DFT results

We ran r2SCAN meta-GGA on Pb4CdS3Se2 (R3m) and found that its hole effective mass m_h* harmonically averaged over directions is 0.246 m_0.
When Ga₄P₂AsSb (P4̄2m, no. 111) is calculated with DFT (PBEsol) (remark: doubtful: the gap is so narrow that the bands may be inverted), the hole effective mass m_h* harmonically averaged over directions is 0.081 m_0.